Ba-Mg-Pd compound BaMg4Pd (No. 51), neutral Mg-on-Pd antisite (Mg_Pd), 24-atom simulation cell | r2SCAN+SOC | density of states N(E) averaged over approximately EF ± 0.4 eV 0.588 states/eV per atom